First-principles data

* SrMg2In (F-43m): PET-OMAD-S (machine-learned potential) B0 32 GPa